Computed values

| compound | system | functional | remark | nuclear quadrupole coupling constant C_Q of ⁷¹Ga [MHz] |
|---|---|---|---|---|
| amorphous InGaZnO4 with a low mass density of 5.24 g cm⁻³ | Ga atom (bonded to 5 O; to 4 O without the defect; 3.39 Å from the defect) at an O vacancy holding two H (charge +2; as one H on metal and a hydroxyl; the missing O was bonded to 2 In and 2 Zn; nearest metals In at 2.0 Å, In at 2.2 Å, Zn at 2.2 Å, Zn at 2.3 Å and Ga at 3.4 Å) | LAK on r2SCAN geometries | such values missed their lab check; a learned potential made the glass | 22.9 |